At the RPBE//rev-vdW-DF2 level, CHCCO adsorbed on Rh(100) (remark: the same calculation in rev-vdW-DF2 missed its lab check) shows an energy of formation from CH4(g), H2O(g) and H2(g) of 4.49 eV.
At the HISS level, interstitial O in amorphous In-Ga-Zn oxide (In:Ga:Zn = 1:1:2) (at a site where it rests at charge 0 as a peroxide ion, with O bonded to Zn at 1.97 Å, In at 2.17 Å, and O bonded to Zn at 2.06 Å, Zn at 2.06 Å, Zn at 2.41 Å, Fermi level at the conduction band minimum, against ½O2) (remark: a learned potential made the glass; not checked against measurements, and a related check on crystals missed; a single hole may be bound too weakly; one site in one model) shows a formation energy in charge state -1 of 0.22 eV.